DFT results

Q: What does DFT (r2SCAN) give for WPt2 (Cmcm)?
A: The calculated density is 20.89 g/cm3, the average distance from each atom to its closest neighbor is 2.734 Å, the unit cell dimension a is 8.318 Å, the b-axis lattice constant is 4.834 Å, the lattice parameter c is 4.539 Å and the mean Pt-site bond distance (CN = 12) is 2.783 Å.

Q: What does DFT (PBEsol) give for RhInSn (Ima2)?
A: The calculated density is 9.619 g/cm3, the average distance from each atom to its closest neighbor is 2.770 Å, the unit cell dimension a is 5.649 Å, the b-axis lattice constant is 6.410 Å, the lattice parameter c is 6.415 Å and the average distance from Sn to its 15 nearest neighbors is 3.215 Å.

Q: What does DFT (r2SCAN) give for CaF2-type CoSi2 (-1% isotropic strain within the (001) plane)?
A: The calculated density is 5.131 g/cm3, the average distance from each atom to its closest neighbor is 2.296 Å, the minimum distance from Co to its nearest neighbors is 2.296 Å, the longest Co–X distance (X = first-shell neighbor) is 2.296 Å and the out-of-plane strain ε⊥ for the (001) orientation is 1.266 %.
Measurements on unstrained CoSi2 (cubic, Fm-3m) find a density of 4.95 g/cm³.

Q: What does DFT (r2SCAN) give for ZnZrIrNi (F-43m)?
A: The calculated density is 11.30 g/cm3, the average distance from each atom to its closest neighbor is 2.689 Å, the unit cell dimension a is 6.210 Å and the mean Zn-site bond distance (CN = 8) is 2.689 Å.

Task: estimate the DFT (r2SCAN) result for CaRh2 (Fd-3m).
Answer: calculated density 7.737 g/cm3, average distance from each atom to its closest neighbor 2.805 Å, unit cell dimension a 7.502 Å and mean Ca-site bond distance (CN = 16) 3.145 Å
When CaRh2 (Fd-3m) is measured, a = 7.525 Å (C15).

Q: What does DFT (r2SCAN) give for HfSi5C4Ge2 (P3m1)?
A: The calculated density is 5.021 g/cm3, the average distance from each atom to its closest neighbor is 1.979 Å, the unit cell dimension a is 3.308 Å, the lattice parameter c is 17.88 Å and the mean Hf-site bond distance (CN = 3) is 2.117 Å.

Q: What does DFT (PBEsol) give for Al2CoRh3Ni2 (Fmmm)?
A: The calculated density is 9.141 g/cm3, the average distance from each atom to its closest neighbor is 2.508 Å, the unit cell dimension a is 5.899 Å, the b-axis lattice constant is 8.114 Å, the lattice parameter c is 8.184 Å and the average distance from Co to its 12 nearest neighbors is 2.637 Å.

Q: What does DFT (r2SCAN) give for MgZr4Ag (P4/mmm)?
A: The calculated density is 6.160 g/cm3, the average distance from each atom to its closest neighbor is 3.085 Å, the unit cell dimension a is 3.144 Å, the lattice parameter c is 13.56 Å and the mean Ag-site bond distance (CN = 12) is 3.073 Å.

Task: estimate the DFT (r2SCAN) result for 4H-Cu (P63/mmc).
Answer: calculated density 9.226 g/cm3, average distance from each atom to its closest neighbor 2.523 Å, unit cell dimension a 2.523 Å, lattice parameter c 8.297 Å and shortest interatomic distance involving Cu 2.523 Å
As measured, Cu (cubic, Fm-3m) has a density of 8.96 g/cm³ (298 K).

Q: What does hybrid DFT (HSE06) give for Ag4Br3I (Pm-3m)?
A: The calculated density is 6.392 g/cm3, the average distance from each atom to its closest neighbor is 2.959 Å, the unit cell dimension a is 5.919 Å and the average distance from Ag to its 6 nearest neighbors is 2.959 Å.

Q: What does DFT (r2SCAN) give for Al6PAs4Sb (P3m1)?
A: The calculated density is 3.618 g/cm3, the average distance from each atom to its closest neighbor is 2.459 Å, the unit cell dimension a is 4.037 Å, the lattice parameter c is 19.98 Å and the mean Al-site bond distance (CN = 4) is 2.482 Å.

Task: estimate the DFT (r2SCAN) result for Be5Pt (F-43m) (-3.6% biaxial strain in the (001) plane).
Answer: calculated density 8.015 g/cm3, average distance from each atom to its closest neighbor 2.144 Å, minimum distance from Be to its nearest neighbors 2.018 Å, longest Be–X distance (X = first-shell neighbor) 2.529 Å and out-of-plane strain ε⊥ for the (001) orientation 0.990 %